{"compound": "monoclinic YRuIn", "space_group": "P21/m", "method": "DFT (r2SCAN)", "shortest Ru–In distance [angstrom]": 2.73, "shortest Y–Ru distance [angstrom]": 2.95}
{"compound": "trigonal Rb3AgCu2F9", "space_group": "P-3m1", "method": "DFT (r2SCAN)", "shortest Cu–F distance [angstrom]": 1.95, "shortest Ag–F distance [angstrom]": 2.29, "shortest Rb–F distance [angstrom]": 2.90}
{"compound": "CuZnBr4", "space_group": "I-4", "method": "r²SCAN+rVV10", "shortest Cu–Br distance [angstrom]": 2.39, "shortest Zn–Br distance [angstrom]": 2.42}
{"compound": "monoclinic Ca2AgPuO6", "space_group": "C2/m", "method": "DFT (r2SCAN)", "shortest Pu–O distance [angstrom]": 1.95, "shortest Ag–O distance [angstrom]": 2.27, "shortest Ca–O distance [angstrom]": 2.29}